Task: estimate the r²SCAN+rVV10 result for Ba2OICl (space group C2/m).
Answer: volume 31.9 Å³ per atom

Task: estimate the r²SCAN result for KPbVO4 (space group P21) (no spin).
Answer: density 4.83 g/cm³ and cohesive energy 5.00 eV/atom

Q: What does HSEsol give for In2Te3 (space group Imm2)?
A: The calculated band gap is 0.90 eV.
Experimentally, In2Te3 (F-43m) has a band gap of 1.0 eV (298 K).

Q: What does r²SCAN give for monoclinic Cd2Al2Te5 (space group C2, #5)?
A: The volume is 33.5 Å³ per atom.